{"formula": "cristobalite-like GeSe2", "sg": "I-42d, no. 122", "case": "substitutional calcium impurity at the germanium site (CaGe)", "xc": "r²SCAN+rVV10", "r_min(Ca–Se), charge state q = 0 [Å]": 2.76, "off-centre displacement of the Ca atom at charge 0 [Å]": 1.98, "r_min(Ca–Se), charge state q = -2 [Å]": 2.79, "off-centre displacement of the Ca atom at charge -2 [Å]": 0.04}